{"compound": "F1 Ga1 Mn1 O5 Sr2", "space_group": "Pmmm", "method": "PBEsol", "remark": "not the ground state", "atomic volume [Å^3/atom]": 11.3}
{"compound": "Al2Ga2P3As", "space_group": "Pm", "method": "PBEsol", "atomic volume [Å^3/atom]": 20.9}